crystal & space group & functional & largest lasting moment of a d shell in the paramagnet [μB] & largest instantaneous moment of a d shell [μB] & mass enhancement of the quasiparticles \\
\hline
SmNi₃B₂ & P6/mmm & PBEsol+DMFT & 0.076 & 1.053 & 1.164 \\